compound & symmetry & system & theory & remark & substitution energy [eV] \\
\hline
B8 AlAs & - & zinc on the aluminum site (ZnAl), substitution level 1/18 & r2SCAN & - & 0.9 \\
orthorhombic ordered Hf1.5Ti1.5Al & Pmmm, #47 & germanium on the aluminum site (GeAl), substitution level 1/8 & PBEsol & - & -0.4 \\
Cs4AuHCl2 & P2/m & Br substituting for Cl (site 1 of 2), 1 in 8 & MS-PBEl & doubtful: it includes the strain energy of another functional's geometry & 0.2 \\
monoclinic LuTaO4 & P2/c, #13 & rhodium on the lutetium site (RhLu), substitution level 1/4 & rev-vdW-DF2 & doubtful: it includes the strain energy of another functional's geometry & 8.5 \\
rock-salt InP & Fm-3m, #225 & nitrogen on the phosphorus site (NP), substitution level 1/16 & BLYP & doubtful: it includes the strain energy of another functional's geometry & 0.8 \\
orthorhombic GeSe2 & Fdd2, #43 & tungsten on the germanium site (WGe) (site 1 of 2), substitution level 1/12 & SCAN+rVV10 & doubtful: it includes the strain energy of another functional's geometry & 1.5 \\
monoclinic AgCuAu2Sn2 & C2/m, #12 & palladium on the silver site (PdAg), substitution level 1/6 & SevenNet-l3i5 (machine-learned potential) & - & -0.7 \\
Zr3WN6 & Cmc21 & V substituting for W, 1 in 4 & LDA & doubtful: it includes the strain energy of another functional's geometry & 0.1 \\
orthorhombic In7NP3As3 & Imm2, #44 & titanium on the indium site (TiIn) (site 7 of 7), substitution level 1/14 & r2SCAN & - & -0.2 \\
La3ZnN & R-3c & O substituting for N, 1 in 6 & SevenNet-l3i5 (machine-learned potential) & - & -2.9 \\
hcp Mg & P6_3/mmc, #194 & substitutional lead atom (PbMg), substitution level 1/36 & PBEsol & doubtful & -0.3 \\
monoclinic Ca5P8 & C2/m, #12 & lanthanum on the calcium site (LaCa) (site 1 of 3), substitution level 1/10 & vdW-DF3-opt2 & - & 0.1 \\
hexagonal Zr5InPb3 & P6_3/mcm, #193 & mercury on the indium site (HgIn), substitution level 1/4 & r2SCAN+SOC & doubtful: it includes the strain energy of another functional's geometry & 0.0 \\
cubic Sr2RuAlO6 & Fm-3m, #225 & lanthanum on the strontium site (LaSr), substitution level 1/8 & HSE06 & not the ground state; doubtful: it includes the strain energy of another functional's geometry & -2.2 \\
tetragonal Nb2Ni2GeSi & P4mm, #99 & molybdenum on the niobium site (MoNb) (next to 4 Ge, 4 Nb, 4 Ni and 1 Si), substitution level 1/8 & optB88-vdW & - & 0.8 \\
tetragonal ordered In0.75Ga0.25As & P-4m2, #115 & germanium on the indium site (GeIn) (site 3 of 3), substitution level 1/12 & PBEsol & doubtful & 0.8 \\